DFT results

bare monoclinic-phase HfO2 (001) substrate, surface Hf atom (bonded to 5 O, and to Cl of the adsorbate; 0.8 Å below the adsorbate-free surface's top heavy atom; one of 2 alike) beside reacted SiCl4 (split into Cl3Si (on Hf and O) and Cl (on Hf)), coverage 0.95 per nm² by HSE06 ΔSCF on r²SCAN+rVV10 geometries (remark: its lab check passed, but had no case like this; the surface is metastable, as it has a lower form; includes a rearrangement of the slab; other products may be lower; less sure for a transition metal in a compound) -> E_B(Hf 4f7/2) − E_B(substrate Hf 4f7/2) -0.18 eV